Simulation summary

- TaLaSrBaO6 (#8): GGA-PBEsol (remark: doubtful: the cell and its end members may not have kept one structure) energy relative to the composition-weighted average of Ba2LaTaO6 and Sr2LaTaO6 in their C2/m forms 4.188 meV atom⁻¹